Simulation summary

Formula  Case  Method  Remark  Core-level Ti 2p3/2 binding energy (from the Fermi level, calibrated to one measured line) [eV]
clean (100) surface of TiN  surface Ti atom (bonded to 5 N, and to C of the adsorbate; 0.1 Å below the adsorbate-free surface's top heavy atom; one of 2 alike) beside intact adsorbed benzaldehyde, areal coverage of 0.86 per square nanometer  PBEsol ΔSCF on r²SCAN+rVV10 geometries  its lab check passed, but had no case like this; its calibration, in a metal, may not carry over  454.87
pristine (001) facet of C54-type TiSi2  surface Ti atom (bonded to 8 Si, and to N of the adsorbate; level with the adsorbate-free surface's top heavy atom) beside intact adsorbed NH3, areal coverage of 0.64 per square nanometer  PBEsol ΔSCF on r²SCAN+rVV10 geometries  its lab check passed, but had no case like this; the thin slab distorts; the surface is metastable, as it has a lower form; its calibration, in a metal, may not carry over  453.96